Simulation summary

According to r2SCAN+rVV10, Y2Te3 [Fddd] has a G-modulus of 23 GPa and an elastic modulus of 57 GPa. At the r2SCAN level, Sn3WO6 [R3] (remark: without LO-TO splitting) shows a highest Γ-point phonon frequency of 833 cm⁻¹. At the r2SCAN+rVV10 level, BiScO3 [R3c] shows a magnetization M of 0.00 μB/atom. At the HSE06 with independent particles, at long wavelengths level, Ca(N3)2 [Fddd] (wavelength: 589) shows a zero-frequency refractive index n(0) from HSE06 bands in the IPA of 1.87 and a long-wavelength birefringence in the independent-particle approximation with HSE06 bands of 0.628. According to r2SCAN+U+rVV10, Mg2VI6 [C2/m] has a mass density of 4.70 g/cm^3 and a formation energy ΔEcp relative to the most competing phases of 0 meV per atom. At the r2SCAN level, Ta2Fe3Be [R-3m] shows a mass density of 11.77 g/cm^3, a formation energy ΔEcp relative to the most competing phases of -29 meV per atom, a cohesive energy of 5.78 eV atom⁻¹ and a N(EF) of 0.59 per eV per atom. At the r2SCAN level, Ni2GaO4 [Fd-3m] shows a mass density of 6.07 g/cm^3, a formation energy ΔEcp relative to the most competing phases of 15 meV per atom, a cohesive energy of 4.84 eV atom⁻¹ and a N(EF) of 0.45 per eV per atom. At the r2SCAN+D4 level, α-GeTe shows a heat of formation of -0.04 eV atom⁻¹. Measurements on it find a formation enthalpy of -7.8 kcal/mol (298 K). According to PBEsol, TiV2O7 [Pa-3] has a heat of formation of -2.60 eV atom⁻¹. According to r2SCAN, Mg4RhGa3 [Pmm2] has a magnetization M of 0.00 μB/atom. At the r2SCANh level, Sr22Nb10O47 [P1] shows a calculated band gap of 4.01 eV. At the strained cells' levels (r2SCAN, without spin-orbit coupling) level, Ag2CdSiTe4 [I-42m] (temperature: 900, bands: hse06, carriers: holes, doping: 19) shows a hole deformation potential Ξh of 2.4 eV.